- AgBF₄ (Pnma): r²SCAN d_NN(B–F) 1.39 Å, d_NN(Ag–F) 2.53 Å
- Rb2MnP2S6 (P21/c): r²SCAN+rVV10 d_NN(P–S) 2.02 Å, d_NN(Mn–S) 2.60 Å, d_NN(Rb–S) 3.37 Å
- In2Se3 (Cc): r²SCAN+rVV10 d_NN(In–Se) 2.52 Å
- As₇Mg₆Ni₁₆ (Fm-3m): r²SCAN d_NN(Ni–As) 2.33 Å, d_NN(Mg–Ni) 2.74 Å
- B₂FeO₆Sn₂ (C2/m): r²SCAN+U+rVV10 d_NN(B–O) 1.37 Å, d_NN(Fe–O) 2.06 Å, d_NN(Sn–O) 2.15 Å
- C₁₈Mn₁₃Y₁₀ (I-43m): r²SCAN nearest-neighbour spacing d(C–C) 1.39 Å, d_NN(Mn–C) 1.87 Å, nearest-neighbour spacing d(Mn–Mn) 2.25 Å, d_NN(Y–C) 2.50 Å
- EuYSi4N7 (P63mc): r²SCAN d_NN(Si–N) 1.70 Å, d_NN(Y–N) 2.30 Å, d_NN(Eu–N) 2.90 Å
- PbSeO3 (P21/m): r²SCAN+rVV10 d_NN(Se–O) 1.69 Å, d_NN(Pb–O) 2.50 Å